DFT results

## Ga3Al3N2Sb4 (P3m1, #156)
LAK results
D(E) averaged from about 0.4 eV below to about 0.4 eV above E_F: 0.172 states/eV per atom

## Pb2Bi2STe4 (R3m, #160)
rVV10 results
c13: 23.65 GPa
c33: 42.21 GPa
c44: 4.23 GPa
Poisson's ratio (Hill): 0.380